Cl/Si(100)-(2×1) (two Cl per dimer, one on each atom), one impact of a neutral 75 eV Ar atom, normal-incidence trajectory aimed 0.1 Å off the highest atom (Cl), 0.10 Å from Cl at height 1.9 Å above the top and 0.67 Å from top-level Si, slab at 0 K
functional: r2SCAN molecular dynamics
remark: the slab is thin for this impact; one trajectory, not a mean
maximum depth d_max of Ar below the topmost host atom (negative above it): -2.70 angstrom

4H-SiC in P63mc, N on C's site next to interstitial N, on the hexagonal site of C, net spin 1 μB at charge +1 and 0 μB at charge 0, in a metastable form at charge +1
functional: HSE
configuration-coordinate difference ΔQ between the q = +1 and q = 0 equilibrium geometries: 0.95 amu^½ Å
largest atom displacement on changing charge state, +1/0: 0.11 angstrom

hydroxylated β-Ga₂O₃(010) at a terminal OH coverage of 5.8 nm⁻² and a bridging OH coverage of 5.8 nm⁻², surface O atom (bonded to H, and to O of the adsorbate; 0.2 Å above the adsorbate-free surface's top heavy atom) beside reacted atomic O (turned into HO2 (with OH from the slab, on Ga)), adsorption density 0.73 nm⁻²
functional: r2SCAN+rVV10
remark: other products may be lower
length of the O–H bond: 0.97 angstrom
surface–adsorbate O–O bond distance: 1.46 angstrom

Si₂Cl₆ on nickel-terminated δ-Ni₂Si(100) (axes b < a < c) with a pre-existing CO coverage of 3.8 per nm², cell cross-section 1.05 nm^2
functional: r2SCAN+rVV10//rev-vdW-DF2
remark: the same calculation in rev-vdW-DF2 missed its lab check on clean surfaces
chemisorption or physisorption energy (negative if bound): -0.74 eV